DFT results

r²SCAN predicts that YAu2Ge (space group Cmcm, #63) has a product of resistivity and electron mean free path along the least favourable axis of 31.1 ×10⁻¹⁶ Ω m².

r²SCAN gives Sc5Pt2Sb (space group I4/mcm, #140) a product of resistivity and electron mean free path along the least favourable axis of 55.7 ×10⁻¹⁶ Ω m².

r²SCAN gives TiIr5Ga4 (space group P4/mmm, #123) a product of resistivity and electron mean free path along the least favourable axis of 151 ×10⁻¹⁶ Ω m².

r²SCAN predicts that Ba4GeP (space group I41/amd, #141) has a product of resistivity and electron mean free path along the least favourable axis of 72.2 ×10⁻¹⁶ Ω m² and a spin polarization P of the electric current of 100 %.

r²SCAN predicts that Sc6CS3 (space group P21/c, #14) has a product of resistivity and electron mean free path along the least favourable axis of 44.4 ×10⁻¹⁶ Ω m².

r²SCAN predicts that CoNi5 (space group P-6m2, #187) has a product of resistivity and electron mean free path along the least favourable axis of 8.93 ×10⁻¹⁶ Ω m² and a spin polarization P of the electric current of 42 %.

r²SCAN gives LaCo3Zn2 (space group P6/mmm, #191) a product of resistivity and electron mean free path along the least favourable axis of 19.3 ×10⁻¹⁶ Ω m² and a spin polarization P of the electric current of 38 %.

r²SCAN predicts that NbMoPt14 (space group P4/mmm) has a product of resistivity and electron mean free path along the least favourable axis of 19.8 ×10⁻¹⁶ Ω m².